Computed values

HSE06 ΔSCF on r2SCAN geometries run on α-quartz SiO2, P–H defect pair (P_Si–H_i), charge 0, atom: O with 1 Si at 1.61 Å and 1 P at 1.67 Å, 1.7 Å from the defect (remark: such values missed their lab check) finished: core-level O 1s binding-energy shift (relative to the perfect crystal) = -0.55 eV
r2SCAN+rVV10//rev-vdW-DF2 run on CuCp adsorbed on Cu(111) (remark: the same calculation in rev-vdW-DF2 missed its lab check) finished: formation energy (against Cu(s), CH4(g) and H2(g)) = 6.38 eV
transition-state theory on optB88-vdW//r2SCAN+rVV10 run on amorphous Al2O3 with 7.2 OH per nm², bis(ethylbenzene)molybdenum adsorbed on a full inhibitor layer of (dimethylamino)trimethylsilane (bound by SiMe3(NMe2) + H* → SiC3H9* + C2H7N; 2.7 per nm²), 1.11 nm² cell, gas at 10 Pa (remark: not checked against measurements; crowded by its periodic images; one patch of a glass that a learned potential made; the slab has a lower form; with estimated vibrations) finished: log10 of the equilibrium fractional coverage by the intact molecule, ignoring reactions (250 °C) = -4.2
harmonic transition-state theory on rev-vdW-DF2 run on reaction (Cp)* → CHCHCHCHCH* on Al-terminated θ-CuAl2(001) (remark: this method missed its lab check on barriers) finished: log10 of the forward rate constant in s⁻¹ (200 °C) = -2.7, log10 of the forward rate constant in s⁻¹ (300 °C) = -0.2, log10 of the forward rate constant in s⁻¹ (400 °C) = 1.7, log10 of the backward rate constant in s⁻¹ (300 °C) = 1.1